| formula | case | method | remark | desorption energy E_des of the volatile product [eV] |
|---|---|---|---|---|
| α-cristobalite SiO2(101) with 4.9 Cl per nm² | etch step (*O)3SiCl + HF(g) + H2O(g) → (*O)2SiClF + *OH + H2O(g) (HF breaking the Si-O back bond, with H2O as the proton's relay), 1.63 nm² cell | RPBE//r²SCAN+rVV10 | not checked against measurements; a better way to the gas may need less; the product is barely a minimum | -0.04 |